Calculated properties

With r2SCAN+U+rVV10 shifted to the HSE06 gap, we obtain for Co5 Cr1 O12 (space group No. 2) a refractive index at 589 nm (perpendicular to the ab plane) of 2.48, a refractive index at 589 nm (at 59° from a) of 3.26 and a refractive index at 589 nm (at 30° from b) of 3.31. Calculations on Bi3 Sb1 Sr6 (space group No. 14) with r2SCAN shifted to the HSE06 gap with spin–orbit coupling yield a refractive index at 589 nm (along b) of 3.26, a refractive index at 589 nm (perpendicular to the bc plane) of 3.46 and a refractive index at 589 nm (along c) of 3.57. With r2SCAN shifted to the HSE06 gap, we obtain for Ag1 O6 V1 W1 (space group No. 163) a refractive index at 589 nm (across c) of 3.81 and a refractive index at 589 nm (along c) of 3.86. With r2SCAN+rVV10 shifted to the HSE06 gap, we obtain for Ce1 S4 Tl4 (space group No. 12) a refractive index at 589 nm (along b) of 3.24, a refractive index at 589 nm (nearly perpendicular to the ab plane) of 3.29 and a refractive index at 589 nm (at 10° from a) of 3.33. With r2SCAN+rVV10 shifted to the HSE06 gap, we obtain for Cs2CeBr2Cl4 (space group I4/mmm) a refractive index at 589 nm (across c) of 1.86 and a refractive index at 589 nm (along c) of 1.95. With r2SCAN+rVV10 shifted to the HSE06 gap, we obtain for Nd1 Rb1 Se4 Si1 (space group No. 11) a refractive index at 589 nm (at 34° from c) of 2.38, a refractive index at 589 nm (along b) of 2.46 and a refractive index at 589 nm (at 15° from a) of 2.51. With r2SCAN+rVV10 shifted to the HSE06 gap, we obtain for C16H12N8Zn (space group No. 15) a refractive index at 589 nm (along b) of 1.71, a refractive index at 589 nm (at 23° from a) of 1.71 and a refractive index at 589 nm (at 52° from c) of 1.85. Calculations on Cl8 Li2 Sr1 Zr1 (space group No. 2) with r2SCAN+rVV10 shifted to the HSE06 gap yield a refractive index at 589 nm (at 52° from b) of 1.75, a refractive index at 589 nm (at 29° from c) of 1.79 and a refractive index at 589 nm (at 34° from a) of 1.81. With r2SCAN+rVV10 shifted to the HSE06 gap, we obtain for C18H28CoN6O12 (space group P-1) a refractive index at 589 nm (at 30° from a) of 1.49, a refractive index at 589 nm (at 35° from c) of 1.67 and a refractive index at 589 nm (at 23° from b) of 1.79. With r2SCAN+rVV10 shifted to the HSE06 gap, we obtain for AmAtF (space group P4/nmm) a refractive index at 589 nm (across c) of 2.43 and a refractive index at 589 nm (along c) of 2.30. With r2SCAN shifted to the HSE06 gap with spin–orbit coupling, we obtain for Cs2 F2 Hg1 I2 (space group No. 139) a refractive index at 589 nm (across c) of 1.84 and a refractive index at 589 nm (along c) of 2.17. With r2SCAN shifted to the HSE06 gap, we obtain for MgPdPt2O6 (space group Cmmm) a refractive index at 589 nm (along a) of 2.83, a refractive index at 589 nm (along b) of 2.87 and a refractive index at 589 nm (along c) of 3.12. With r2SCAN+rVV10 shifted to the HSE06 gap, we obtain for Ge2 O3 (space group No. 148) a refractive index at 589 nm (across c) of 2.07 and a refractive index at 589 nm (along c) of 1.99. With r2SCAN+rVV10 shifted to the HSE06 gap, we obtain for C14H18ClN3O4 (space group No. 2) a refractive index at 589 nm (at 30° from a) of 1.57, a refractive index at 589 nm (at 38° from b) of 1.91 and a refractive index at 589 nm (at 52° from c) of 2.29. With r2SCAN+U shifted to the HSE06 gap, we obtain for Br1 Mn1 O4 Tc1 (space group No. 12) a refractive index at 589 nm (at 4° from b) of 2.29, a refractive index at 589 nm (at 10° from c) of 2.38 and a refractive index at 589 nm (at 39° from a) of 2.43. With r2SCAN shifted to the HSE06 gap, we obtain for In1 Li1 O6 Pb2 (space group No. 146) a refractive index at 589 nm (across c) of 2.63 and a refractive index at 589 nm (along c) of 2.69.